formula & space group & system & theory & remark & result \\
\hline
cesium magnesium silver selenide (CsMgAgSe$_2$) & C2/m & neutral magnesium monovacancy (V$_{Mg}$), supercell of 30 atoms & DD-PBE0 & - & theoretical max. energy gap near E$_F$ 2.724 eV; theoretical gap between the highest occupied and lowest unoccupied levels 2.724 eV \\
intermetallic La$_4$YIn$_5$ & P4/mmm & - & PBEsol & - & DOS near E$_F$ (about ±0.2 eV) 0.597 states/eV per atom \\
intermetallic BaAuGa & P2$_1$3 & neutral gallium monovacancy (V$_{Ga}$), supercell of 24 atoms & PBEsol & - & DOS near E$_F$ (about ±0.4 eV) 0.567 states/eV per atom \\
LaRhAsF(101) & P4/nmm & film thickness 3.6 Å & PBEsol & - & DOS near E$_F$ (about ±0.2 eV) 0.277 states/eV per atom \\
intermetallic TaRu$_3$ & P6$_3$/mmc & - & PBEsol & - & DOS near E$_F$ (about ±0.4 eV) 1.161 states/eV per atom \\
hafnium titanium nitride (HfTiN$_2$) & I4$_1$/amd & - & r2SCAN & - & DOS near E$_F$ (about ±0.4 eV) 0.389 states/eV per atom \\
intermetallic VWSn(101) & I4/mmm & film thickness 9.4 Å & HSE06 & - & theoretical bandgap energy 0.00 eV \\
intermetallic Ag$_3$Al(100) & C2/m & film thickness 6.0 Å & HSE06 & - & theoretical bandgap energy 0.00 eV \\
FeCuTi4Si4 & Cm & - & PET-OMat-S (machine-learned potential) & - & E$_f$ -0.63 eV atom⁻¹ \\
potassium iron silver fluoride (KFeAgF$_6$) & C2 & (100) surface, film thickness 8.8 Å & r2SCAN & - & CBM depth below vacuum 7.10 eV \\
intermetallic Pt$_2$Cu$_3$Al$_4$ & P2/m & neutral platinum monovacancy (V$_{Pt}$) (site 2 of 2), relative to the pure elements, supercell of 36 atoms & LDA & doubtful: it includes the strain energy of another functional's geometry & energy of formation 2.51 eV \\
barium copper oxide (BaCuO$_2$) & P3$_1$21 & - & PBEsol & without LO-TO splitting & highest phonon wavenumber at q = 0 (without LO–TO splitting) 582 1/cm \\
vanadium titanium tantalum oxide (VTiTaO$_6$) & P4$_2$nm & neutral vanadium on the titanium site, supercell of 36 atoms & PBEsol & - & total spin magnetic moment of the cell 9 μB; largest single-site spin moment (m$_{max}$) 1.340 μB \\
strontium calcium telluride (SrCaTe$_4$) & P4/nbm & (100) surface, film thickness 13.7 Å & HSE06 & - & surface energy σ 0.38 J m-2 \\
magnesium yttrium telluride (MgY$_4$Te$_5$) & I4/m & (001) surface, film thickness 9.1 Å & PET-OMat-S (machine-learned potential) & - & surface energy σ 0.29 J m-2 \\
intermetallic TaRh$_4$Al$_5$(110) & P4/mmm & film thickness 8.3 Å & MACE-MPA-0 (machine-learned potential) & - & surface energy σ 1.87 J m-2 \\
intermetallic ScAuZnIn(110) & F$\bar{4}$3m & film thickness 11.7 Å & r2SCAN+SOC & - & workfunction 4.29 eV \\
intermetallic Pd$_4$Ni$_5$ & I4/mmm & - & PBEsol & - & single-crystal elastic constant C13 175.0 GPa; single-crystal elastic constant C33 289.8 GPa; single-crystal elastic constant C44 115.8 GPa; largest single-site spin moment (m$_{max}$) 0.789 μB; VRH Poisson's ratio 0.324; longitudinal wave velocity of the polycrystalline aggregate 5.512 km s⁻¹ \\
intermetallic Ta$_2$NbW$_5$ & Pmm2 & neutral tungsten on the tantalum site (W$_{Ta}$) (12-fold site), relative to the pure elements, supercell of 32 atoms & r2SCAN+SOC & doubtful: it includes the strain energy of another functional's geometry & energy of formation -0.12 eV \\
Hf2Co3Si4 & P21/c & - & HSE06 & - & DOS near E$_F$ (about ±0.4 eV) 0.333 states/eV per atom \\
intermetallic Mg$_4$Y$_3$Cu$_2$ & C2/m & - & HSE06 & doubtful & DOS near E$_F$ (about ±0.2 eV) 0.437 states/eV per atom \\
CsCNSe(010) & Pnma & film thickness 12.7 Å & r2SCAN & - & CBM depth below vacuum 1.05 eV \\
zinc indium aluminum oxide (Zn$_2$InAl$_3$O$_8$) & R$\bar{3}$m & - & r2SCAN & - & lattice parameter a 5.785 angstrom; lattice constant c 14.82 angstrom \\
lanthanum platinum silicide (La$_3$Pt$_2$Si$_4$) & C2/m & neutral platinum monovacancy (V$_{Pt}$), supercell of 27 atoms & HSE06 & - & DOS near E$_F$ (about ±0.4 eV) 0.451 states/eV per atom \\